{"formula": "Au₃Ca₃Mg₂", "sg": "No. 193", "xc": "r2SCAN meta-GGA", "mean Bader charge (Ca) [e]": 1.33, "mean Bader charge (Mg) [e]": 1.43, "mean Bader charge (Au) [e]": -2.27}